Compound	System	Functional	Remark	Infrared band strength per cell for out-of-plane polarisation [km/mol]
amorphous SiO2 with 4.1 OH per nm²	band of the O-H stretch of weakly hydrogen-bonded OH bonded to Si (one mode per cell) at the reacting site before the step O-H* + O-Ru(EtCp)* → (O)2Ru* + EtCpH (earlier: Ru(EtCp)(dmpd) binds at O-H and loses dmpd as Hdmpd; dmpd = 2,4-dimethylpentadienyl), 1.5 nm² cell	rev-vdW-DF2	not checked against measurements; one small patch, and a learned potential made the glass	1.1
otherwise H-terminated Si(110)	band of the bend of SiH bonded to Ge and two Si (2 modes per cell) beside the reacting site before the step SiH4(g) → SiH3* + H* (at two bonded surface atoms (bare Ge and bare Ge)), 1.3 nm² surface cell	r2SCAN+rVV10	not checked against measurements	1.3